DFT results

Formula  Space group  Functional  Remark  Energy of mixing ΔE_mix (reference states: VRu and CrRu, both in space group Pm-3m) [meV atom⁻¹]
VCr3Ru4  No. 229  r2SCAN  doubtful: the cell and its end members may not have kept one structure  -35.77